First-principles data

Hf2SnSSe5 [P3m1], +1% biaxial strain in the (0001) plane by rev-vdW-DF2 -> V/N 25.3 Å3/atom
hexagonal Zr6AuBi2 [P-62m, #189] by DFT-PBEsol -> V/N 22.4 Å3/atom
hexagonal VGe2 [P6222, #180], biaxial ε∥ = +1%, (0001) plane by DFT (r2SCAN) -> strain component in the direction normal to (0001) -0.355 %
PbSe [I-43m] by evGW0@r2SCAN -> theoretical direct band gap 3.349 eV, median optical transition energy E_med 5.897 eV; vs experiment: PbSe (rocksalt, Fm-3m): smallest direct gap = 0.29 eV (300 K)
rhombohedral Hf3Fe4Sn [R-3m, #166] by rVV10 -> E_f -0.28 eV atom⁻¹
cubic MgMnF6 [Fm-3m, #225], magnetic moments in a 90° spiral by HSE12 -> maximum local spin moment 2.520 μB
trigonal MgZrN2 [P3m1, #156] by DFT-PBEsol -> isotropic shear modulus μ (Hill approximation) 65.53 GPa, aggregate Young's modulus Y (VRH) 174.7 GPa, second-order elastic constant C11 336.6 GPa, second-order elastic constant C12 123.3 GPa, second-order elastic constant C13 76.48 GPa
orthorhombic Pt3AgCu4 [Pmm2, #25], -3% [010] uniaxial strain by r2SCAN+D3(BJ)-ATM -> V/N 13.6 Å3/atom
tetragonal Co3Cu5 [P4/mmm, #123] by HSE12s -> magnetic moment per atom 0.86 μB/atom
rhombohedral ordered Ga0.625Al0.375As [R3m, #160] by EV93 -> harmonic mean of the directional hole effective masses 0.192 mₑ
MgSc2O [R-3m] by SevenNet-l3i5 (machine-learned potential) -> second-order elastic constant C44 41.57 GPa, Voigt-Reuss-Hill Poisson ratio ν_VRH 0.318, polycrystalline longitudinal elastic wave velocity vl 7.551 km/s, polycrystalline shear wave velocity 3.902 km/s, Debye temperature derived from elastic moduli 503.1 K
rhombohedral Sc4Pd3 [R-3m, #166] by SevenNet-0 (machine-learned potential) -> isotropic shear modulus μ (Hill approximation) 14.98 GPa, aggregate Young's modulus Y (VRH) 42.57 GPa, second-order elastic constant C11 107.3 GPa, second-order elastic constant C12 82.29 GPa, second-order elastic constant C13 80.15 GPa, second-order elastic constant C33 107.0 GPa
K2SnHfSe4 [Imma] by DFT (LDA) (remark: doubtful) -> average electron effective mass 0.52 mₑ
orthorhombic Zr3Co3Zn2Hg [Amm2, #38], ordered, space group Amm2, 33% unlike pairs by DFT (r2SCAN) -> V/N 16.0 Å3/atom
tetragonal Ir4Zn3Si [I4/mmm, #139] by DFT-PBEsol -> DOS near EF (about ±0.2 eV) 0.243 states/eV per atom, isotropic shear modulus μ (Hill approximation) 108.3 GPa, aggregate Young's modulus Y (VRH) 284.5 GPa, second-order elastic constant C11 414.6 GPa, second-order elastic constant C12 166.8 GPa, second-order elastic constant C13 190.7 GPa
monoclinic InZnI3 [C2/m, #12] by rev-vdW-DF2 -> E_f -0.78 eV atom⁻¹